Simulation summary

formula; space group; theory; elastic-constant Debye temperature T_D [K]
PbMgSSe; P2/m; r2SCAN; 273.2